{"compound": "gaseous InMeF2", "system": "name: difluoro(methyl)indium", "method": "CCSD(T)//ωB97X-D3(BJ)", "remark": "not checked against measurements", "first vertical ionization energy [eV]": 11.80, "adiabatic IE [eV]": 10.61, "VEA [eV]": 0.33, "adiabatic electron affinity EA_ad [eV]": 1.39, "anion VDE [eV]": 2.37}